Simulation summary

Formula & Space group & Case & Theory & Remark & Result \\
\hline
NbMo₂RuN₄ & P3m1 & - & r2SCAN & - & lattice constant a 2.895 Å; lattice constant c 11.28 Å \\
WPt₂Ni & I4/mmm & - & HSE06 & - & density of states within about 0.2 eV of the Fermi level 0.458 states/eV per atom; mean Fermi velocity 4.638 10⁵ m/s \\
In₇P₂As₂Sb₃ & R3m & - & r2SCAN & - & lattice constant a 4.414 Å; lattice constant c 75.88 Å \\
OsOCl₂ & Immm & - & BEEF-vdW & - & density of states within about 0.2 eV of the Fermi level 0.227 states/eV per atom; mean Fermi velocity 7.861 10⁵ m/s \\
(100) CsKPdH₄ surface & I-4m2 & 12.1 Å thin film & HSE06 & - & distance between the film's outermost nuclei 10.88 Å; shortest distance between two atoms 1.628 Å \\
Y₄AsTe₃ & Cmmm & neutral Te-site vacancy (site 2 of 2), 32-atom supercell, referenced to the pure elements & PBEsol & - & defect formation energy 3.49 eV \\
CoNi₂Pt₂Pd & I-4m2 & - & EAM (force field) & - & elastic Debye temperature 288.4 K \\
fluorite-type PuH₂ & - & substitutional Zr on the Pu site, 1 out of 8 & r2SCAN & not the ground state & substitution energy -0.08 eV \\
Sr₆Ru₃O₁₄ & P3 & - & HSE06 & not the ground state & largest spin moment on one atom 2.115 μB \\
UNi5 & F-43m & neutral U-on-Ni antisite (6-fold site), 24-atom cell, Ni-rich & r2SCAN-L & doubtful: it includes the strain energy of another functional's geometry & defect formation energy 3.34 eV \\
(100) CdHg₂Zn₂Se₅ surface & I-4m2 & 8.3 Å thin film & HISS & doubtful: it includes the strain energy of another functional's geometry & surface energy 0.28 J/m2 \\
Ba₈La & I4/mmm & - & WC & doubtful: it includes the strain energy of another functional's geometry & energy of formation 0.24 eV/atom \\